Ba6NiAu (10-10) [P-31c], 13.3 Å film
functional: HSE06
remark: doubtful: it includes the strain energy of another functional's geometry
surface energy per unit area: 0.33 J m⁻²

Ru2PtCoAl4 [P4/mmm]
functional: PBEsol+SOC
density of states within about 0.4 eV of the Fermi energy: 0.458 states/eV per atom

HfZrSiGeO8 [I-4m2]
functional: r²SCAN
bulk modulus K: 226 GPa

CaMgGa2 [Fm-3m], (110) surface, 12.2 Å film
functional: LDA
work function Φ: 3.30 eV

HfZr2TiN4 [C2/m], (010) surface, 6.3 Å film
functional: HSE06
remark: doubtful: it includes the strain energy of another functional's geometry
surface energy per unit area: 2.88 J m⁻²

PdFeTe2 (10-10) [P-3m1], 10.3 Å film
functional: r2SCAN+rVV10
work function Φ: 4.97 eV

CaPdZn2Ge [Imm2]
functional: PET-OMAD-S (machine-learned potential)
E_f: -0.49 eV/atom

Si5C3 (11-20) [P3m1], 6.3 Å film
functional: PBEsol
CBM depth below vacuum: 4.62 eV

Ba2PdO3 [Immm]
functional: LDA (VWN)
density of states within about 0.2 eV of the Fermi energy: 0.177 states/eV per atom

IrZn2Ge, (0001) film, about 8 Å thick (on the ordered crystal's own axes), with Cd for the outermost Zn
functional: HSE06
work function Φ: 2.99 eV

Nb2PdAl3 [P63/mmc], Hf(Nb), 1 in 12
functional: PET-MAD-S 1.6 (machine-learned potential)
substitution energy: -0.15 eV

Na2AgTlF6 [R3], neutral V(Na) (site 2 of 2), 30-atom cell, from the pure elements
functional: AM05
remark: doubtful: it includes the strain energy of another functional's geometry
formation enthalpy: 4.73 eV